According to LDA, a sheet of BiSbSe2Te (remark: doubtful) has an electron affinity of 4.54 eV.
At the r2SCAN level, a neutral Va_Ge center in β-Ge3N4 (28-site supercell, μ_Ge at the Ge-rich limit) (remark: doubtful: it includes the strain energy of another functional's geometry) shows a formation enthalpy of 9.11 eV.
At the PBEsol level, TeSe5 (P1) shows an a-axis length of 4.076 Å, a cell length b of 6.631 Å and a unit-cell edge length c of 6.650 Å.
According to PET-OMAD-S (machine-learned potential), CdHg5Zn2S4Se4 (Amm2) has a vt (polycrystal) of 1.563 km s⁻¹ and a Debye temperature derived from elastic moduli of 178.8 K.
At the PBE level, fcc Cu shows a density of states within about 0.4 eV of the Fermi energy of 0.284 states/eV per atom.
According to optB88-vdW, the Ti5Nb (010) surface (Cm) (7.1-Å-thick slab) has a theoretical E_gap of 0.00 eV.
According to PET-OMAD-S (machine-learned potential), GeSiO4 (P21) has a V/N of 14.7 Å³/atom.
According to PBEsol, the (111) surface of Co (Fm-3m) (6.0 Å film) has a mean nearest-neighbour distance of 2.427 Å, a z_max − z_min of the slab's atomic positions of 3.944 Å and a shortest interatomic contact of 2.427 Å.
At the r2SCAN level, the FeB-type TiSi (100) surface (Pnma) (6.5-Å-thick slab) shows an electron affinity of 2.92 eV.
According to HSE06+D3(BJ), Ge substituting for Bi in Na3Bi (Fm-3m) (1 in 8) (remark: doubtful: the moment doesn't fit the electron count, so bands are partly filled on this k-mesh) has a theoretical E_LUMO − E_HOMO of 0.000 eV, a total spin magnetic moment of the cell of 1.25 μ_B and a maximum local spin moment of 0.319 μ_B.
At the PW91 level, a neutral As_i center in In3Ga3PAs5 (P3m1) (36-atom simulation cell) shows a theoretical E_LUMO − E_HOMO of 0.000 eV.
According to LDA, In2Ga2P3As (Cm) has a theoretical E_gap of 0.00 eV.
According to HSE06, ScInAlN3 (P3m1) has a theoretical largest spacing between adjacent energy levels near the Fermi level of 2.901 eV and a theoretical E_LUMO − E_HOMO of 2.901 eV.
At the PBE level, Fe3Co5Pt2 (P4/mmm) shows a density of states within about 0.4 eV of the Fermi energy of 0.832 states/eV per atom, a spin polarisation in the vicinity of the Fermi level of -54.25 % and a maximum local spin moment of 2.793 μ_B.
According to MACE-MPA-0 (machine-learned potential), a neutral Va_O center in rhombohedral BiAlO3 (R3c) (pure-element reservoirs, 40-atom supercell) has a formation enthalpy of 5.06 eV.
At the PBE+D3(BJ) level, a neutral Va_Li center in a sheet of LiOH (24-atom simulation cell) shows a VBM depth below vacuum of 5.36 eV.